First-principles data

Calculations on the first intermediate in the aqueous cleavage of the Si-O bond of Si(NH2)3-OSiH3 (a cluster model of silicon oxynitride) by HF with HCl (3 further explicit waters, etchant at 1 mol/L, its parts already together, associative path; at this point: adduct) with B3LYP-D4/C-PCM yield a Si-O distance (bond to the leaving group) of 1.636 Å, a Si-F distance (new bond) of 1.644 Å and an angle between the new bond and the bond to the leaving group of 115 degrees.

With B3LYP-D4/C-PCM, we obtain for the third transition state in the aqueous cleavage of the Si-O bond of Si(OSiH3)3-OH (a cluster model of SiO2) by HO2⁻ (keeping its O-O bond) (3 further explicit waters, etchant at 1 mol/L, associative path; at this point: Si-O breaks) a Si-O distance (bond to the leaving group) of 2.213 Å and a magnitude of the imaginary frequency of 108 cm-1.

Calculations on the third saddle point along the neutral hydrolysis path of the Si-O bond of Si(OH)₃-OSi(OH)₂F (cluster model for SiO₂) in water (3 further explicit waters, in pure water, associative path; at this point: Si-O breaks and H transfer) with B3LYP-D4/C-PCM yield a Si-O distance (bond to the leaving group) of 1.944 Å and a magnitude of the imaginary frequency of 523 cm-1.

With B3LYP-D4/C-PCM, we obtain for the first transition state in the aqueous cleavage of the Si-O bond of Si(CH2Cl)(CH3)2-OSiH3 (a cluster model of a silylated oxide or low-k film) by F⁻ (3 further explicit waters, etchant at 1 mol/L, associative path; at this point: Si-F forms) a Si-O distance (bond to the leaving group) of 1.720 Å, a magnitude of the imaginary frequency of 87 cm-1, a Si-F distance (forming bond) of 2.460 Å and an angle between the forming bond and the bond to the leaving group of 170 degrees.